DFT results

| Formula | System | Theory | Remark | Summed infrared intensity of their stretches (after the step, field normal to the surface) [km/mol] |
|---|---|---|---|---|
| Si(110):H with one H on every atop site | cell's unreacted Si-H bonds (9, held in place) around the step Si-H* + SiMe3(NMe2) → Si-SiMe3* + HNMe2, slab model with a cell area of 1.3 nm² | PBEsol Born charges | not checked against measurements; the product may have lower forms; rough, from few k-points | 57 |